Simulation summary

amorphous Ga-Zn oxide (Ga:Zn = 5:1), O atom (bonded to 3 Ga; 2.74 Å from the defect) at an O vacancy (charge +2; the missing O was bonded to 3 Ga; nearest metals Ga at 2.0 Å, Ga at 2.1 Å, Ga at 2.7 Å, Ga at 2.7 Å and Zn at 3.2 Å) / LAK on r2SCAN geometries (remark: such values missed their lab check; a learned potential made the glass) / quadrupole coupling C_Q of ¹⁷O: 4.20 MHz